Calculated properties

Experimentally, CaMgAsO4F (tilasite, C2/c) at ambient pressure has a refractive index of 1.66 (single crystal, at 589 nm, single listed index). Calculations on CaMgAsO4F in C2/c (at 12 GPa) with r2SCAN yield a lowest zone-center optical phonon frequency (negative if imaginary) of 62.58 cm-1, an average high-frequency dielectric constant of 2.898 and a long-wavelength refractive index n_∞ averaged over polarisation directions of 1.702. With PBEsol, we obtain for TiAgGa2 in P4/mmm a lowest zone-center optical phonon frequency (negative if imaginary) of 110.6 cm-1. Calculations on TiCuAl4 in I4/mmm, No. 139 with PBEsol yield a lowest zone-center optical phonon frequency (negative if imaginary) of 24.04 cm-1. With HSE06, we obtain for Zr5TiSn2 in I4/mmm a lowest zone-center optical phonon frequency (negative if imaginary) of 23.20 cm-1. Calculations on CrB-type niobium monoboride in Cmcm, No. 63 (+0.8% (001) biaxial strain) with PBEsol yield a lowest zone-center optical phonon frequency (negative if imaginary) of 221.8 cm-1. Calculations on In2AlN3 in Fmm2, No. 42 with PBEsol yield a lowest zone-center optical phonon frequency (negative if imaginary) of -214.7 cm-1. Calculations on Ta5Mo2 in I4/mmm, No. 139 with PET-OMAD-S (machine-learned potential) yield a lowest zone-center optical phonon frequency (negative if imaginary) of 51.89 cm-1. Calculations on RhCuTe4 in P2/m, No. 10 (under an applied pressure of 4 GPa) with MACE-MPA-0 (machine-learned potential) yield a lowest zone-center optical phonon frequency (negative if imaginary) of 62.66 cm-1.